Calculated properties

At the r2SCAN level, bulk diffusion of Ag in fcc Ir (remark: this method missed its lab check) shows an Ag–V pair migration energy (Ir sites) of 2.58 eV.